First-principles data

1. amorphous Ga-Zn oxide (Ga:Zn = 2:1), O atom (neighbours Ga at 1.84 Å (which has 5 O), Zn at 1.90 Å (4 O), Zn at 1.93 Å (3 O)), defect-free, quenched sample 8, 1 eV broadening, energy scale calibrated to ZnO's measured peak: LAK with a full core hole on r2SCAN geometries (remark: such values missed their lab check; a learned potential made the glass) onset of the O K-edge absorption (where the cross-section reaches 0.25 Mb) 531.93 eV, centroid of the O K-edge absorption (over 528 to 548 eV) 538.74 eV, peak energy of the O K-edge absorption (1st of 2 peaks) 533.3 eV, peak energy of the O K-edge absorption (2nd of 2 peaks) 537.2 eV
2. amorphous In-Ga oxide (In:Ga = 1:5), O atom (neighbours Ga at 1.87 Å (which has 5 O), Ga at 1.94 Å (5 O), In at 2.08 Å (5 O)), defect-free, quenched sample 6, 1 eV broadening, energy scale calibrated to ZnO's measured peak: r2SCAN with a full core hole (remark: such values missed their lab check; a learned potential made the glass) onset of the O K-edge absorption (where the cross-section reaches 0.25 Mb) 531.84 eV, centroid of the O K-edge absorption (over 528 to 548 eV) 538.95 eV, peak energy of the O K-edge absorption (1st of 4 peaks) 533.7 eV, peak energy of the O K-edge absorption (2nd of 4 peaks) 536.9 eV, peak energy of the O K-edge absorption (3rd of 4 peaks) 539.1 eV, peak energy of the O K-edge absorption (4th of 4 peaks) 541.1 eV
3. amorphous In-Ga-O with In:Ga = 1:2, O atom (neighbours Ga at 1.81 Å (which has 4 O), Ga at 1.88 Å (5 O), In at 2.14 Å (6 O)), defect-free, melt-quenched sample 6, broadened by 1 eV, energy scale aligned to the experimental peak of ZnO: r2SCAN with a full core hole (remark: such values missed their lab check; a learned potential made the glass) onset of the O K-edge absorption (where the cross-section reaches 0.25 Mb) 532.46 eV, centroid of the O K-edge absorption (over 528 to 548 eV) 539.08 eV, peak energy of the O K-edge absorption (1st of 3 peaks) 534.2 eV, peak energy of the O K-edge absorption (2nd of 3 peaks) 536.4 eV, peak energy of the O K-edge absorption (3rd of 3 peaks) 539.5 eV
4. amorphous 2:3:1 indium-gallium-zinc oxide, O atom (neighbours In at 2.17 Å (which has 5 O), In at 2.21 Å (6 O), In at 2.21 Å (5 O), In at 2.23 Å (6 O)), defect-free, melt-quenched sample 7, broadened by 1 eV, energy scale aligned to the experimental peak of ZnO: LAK with a full core hole on r2SCAN geometries (remark: such values missed their lab check; a learned potential made the glass) onset of the O K-edge absorption (where the cross-section reaches 0.25 Mb) 531.40 eV, centroid of the O K-edge absorption (over 528 to 548 eV) 538.57 eV, peak energy of the O K-edge absorption (1st of 3 peaks) 532.5 eV, peak energy of the O K-edge absorption (2nd of 3 peaks) 535.4 eV, peak energy of the O K-edge absorption (3rd of 3 peaks) 540.1 eV
5. amorphous Ga-Zn-O with Ga:Zn = 1:1, O atom (neighbours Zn at 1.82 Å (which has 3 O), Zn at 1.86 Å (4 O), Zn at 1.97 Å (4 O); 3.28 Å from the defect) at an O vacancy (charge 0; the missing O was bonded to 2 Ga and 2 Zn; nearest metals Ga at 1.4 Å, Ga at 1.6 Å, Zn at 2.3 Å, Zn at 2.8 Å and Zn at 2.9 Å), broadening = 1 eV, energy calibrated to expt. ZnO peak: r2SCAN with half a core hole (remark: such values missed their lab check; a learned potential made the glass) onset of the O K-edge absorption (where the cross-section reaches 0.25 Mb) 531.06 eV, centroid of the O K-edge absorption (over 528 to 548 eV) 538.95 eV, peak energy of the O K-edge absorption (1st of 3 peaks) 537.9 eV, peak energy of the O K-edge absorption (2nd of 3 peaks) 542.3 eV, peak energy of the O K-edge absorption (3rd of 3 peaks) 544.8 eV
6. amorphous In-Zn oxide (In:Zn = 1:3), O atom (neighbours Zn at 1.88 Å (which has 4 O), Zn at 1.95 Å (4 O), Zn at 1.96 Å (4 O)), defect-free, quenched sample 5, 1 eV broadening, energy scale calibrated to ZnO's measured peak: LAK with a full core hole on r2SCAN geometries (remark: such values missed their lab check; a learned potential made the glass) onset of the O K-edge absorption (where the cross-section reaches 0.25 Mb) 531.39 eV, centroid of the O K-edge absorption (over 528 to 548 eV) 538.32 eV, peak energy of the O K-edge absorption (1st of 3 peaks) 534.8 eV, peak energy of the O K-edge absorption (2nd of 3 peaks) 539.6 eV, peak energy of the O K-edge absorption (3rd of 3 peaks) 543.0 eV
7. low-density amorphous InGaZnO₄ (5.53 g/cm³), O atom (neighbours Ga at 1.83 Å (which has 4 O), Zn at 1.88 Å (4 O), Zn at 1.90 Å (5 O)), defect-free, melt-quenched sample 4, broadened by 1 eV, energy scale aligned to the experimental peak of ZnO: r2SCAN with half a core hole (remark: such values missed their lab check; a learned potential made the glass) onset of the O K-edge absorption (where the cross-section reaches 0.25 Mb) 532.23 eV, centroid of the O K-edge absorption (over 528 to 548 eV) 539.27 eV, peak energy of the O K-edge absorption (1st of 3 peaks) 536.5 eV, peak energy of the O K-edge absorption (2nd of 3 peaks) 543.3 eV, peak energy of the O K-edge absorption (3rd of 3 peaks) 545.8 eV
8. amorphous 2:1:3 indium-gallium-zinc oxide, O atom (of a hydroxyl; neighbours Zn at 1.97 Å (which has 4 O), Zn at 1.97 Å (4 O), Zn at 2.10 Å (4 O); H at 0.986 Å; 0.99 Å from the defect) at interstitial H (charge +1; as a hydroxyl; nearest metals Zn at 2.4 Å, Zn at 2.5 Å, Zn at 2.6 Å, Ga at 2.9 Å and Zn at 3.2 Å), broadening = 1 eV, energy calibrated to expt. ZnO peak: LAK with a full core hole on r2SCAN geometries (remark: such values missed their lab check; a learned potential made the glass; includes a lasting rearrangement of the glass) onset of the O K-edge absorption (where the cross-section reaches 0.25 Mb) 534.14 eV, centroid of the O K-edge absorption (over 528 to 548 eV) 539.45 eV, peak energy of the O K-edge absorption (the only peak) 537.1 eV
9. amorphous In-Ga-Zn oxide (In:Ga:Zn = 3:1:2), O atom (of a hydroxyl; neighbours In at 2.25 Å (which has 5 O), In at 2.27 Å (5 O), In at 2.51 Å (7 O); H at 0.979 Å; 0.98 Å from the defect) at interstitial H (charge +1; as a hydroxyl; nearest metals Zn at 2.5 Å, In at 2.5 Å, In at 2.8 Å, In at 2.9 Å and Ga at 2.9 Å), 1 eV broadening, energy scale calibrated to ZnO's measured peak: r2SCAN with half a core hole (remark: such values missed their lab check; a learned potential made the glass) onset of the O K-edge absorption (where the cross-section reaches 0.25 Mb) 532.54 eV, centroid of the O K-edge absorption (over 528 to 548 eV) 539.50 eV, peak energy of the O K-edge absorption (1st of 3 peaks) 534.2 eV, peak energy of the O K-edge absorption (2nd of 3 peaks) 536.7 eV, peak energy of the O K-edge absorption (3rd of 3 peaks) 539.4 eV
10. amorphous In-Zn oxide (In:Zn = 2:1), O atom (of a hydroxyl; neighbours Zn at 2.00 Å (which has 4 O), In at 2.18 Å (6 O), In at 2.26 Å (6 O); H at 1.011 Å; 1.01 Å from the defect) at interstitial H (charge +1; as a hydroxyl; nearest metals Zn at 2.3 Å, In at 2.6 Å, In at 2.7 Å, In at 2.8 Å and In at 2.8 Å), 1 eV broadening, energy scale calibrated to ZnO's measured peak: r2SCAN with half a core hole (remark: such values missed their lab check; a learned potential made the glass) onset of the O K-edge absorption (where the cross-section reaches 0.25 Mb) 533.56 eV, centroid of the O K-edge absorption (over 528 to 548 eV) 540.23 eV, peak energy of the O K-edge absorption (1st of 2 peaks) 537.5 eV, peak energy of the O K-edge absorption (2nd of 2 peaks) 541.7 eV
11. amorphous Ga-Zn-O with Ga:Zn = 5:1, O atom (of those within 4 Å) whose 1s level changes most at an O vacancy (charge +2): r2SCAN with half a core hole (remark: such values missed their lab check; a learned potential made the glass; some sites include a lasting rearrangement of the glass) onset of the O K-edge absorption (where the cross-section reaches 0.25 Mb, with 1 eV broadening, calibrated to ZnO's measured peak, mean over 35 sites) 532.72 eV, onset of the O K-edge absorption (where the cross-section reaches 0.25 Mb, with 1 eV broadening, calibrated to ZnO's measured peak, lowest of 35 sites) 531.76 eV, onset of the O K-edge absorption (where the cross-section reaches 0.25 Mb, with 1 eV broadening, calibrated to ZnO's measured peak, highest of 35 sites) 533.62 eV, scatter (1σ) of the onset of the O K-edge absorption (over 35 sites) 0.40 eV, onset of the O K-edge absorption (where the cross-section reaches 0.25 Mb, with 1 eV broadening, calibrated to ZnO's measured peak, mean over the 6 sites where it's bonded to 2 Ga and 1 Zn) 532.67 eV, onset of the O K-edge absorption (where the cross-section reaches 0.25 Mb, with 1 eV broadening, calibrated to ZnO's measured peak, mean over the 20 sites where it's bonded to 3 Ga) 532.80 eV
12. amorphous Ga-Zn-O with Ga:Zn = 1:5, O atom (neighbours Ga at 1.80 Å (which has 4 O), Zn at 1.89 Å (4 O), Zn at 1.98 Å (4 O)), defect-free, melt-quenched sample 3, broadened by 1 eV, energy scale aligned to the experimental peak of ZnO: r2SCAN with half a core hole (remark: such values missed their lab check; a learned potential made the glass) onset of the O K-edge absorption (where the cross-section reaches 0.25 Mb) 532.12 eV, centroid of the O K-edge absorption (over 528 to 548 eV) 538.96 eV, peak energy of the O K-edge absorption (1st of 2 peaks) 536.4 eV, peak energy of the O K-edge absorption (2nd of 2 peaks) 544.5 eV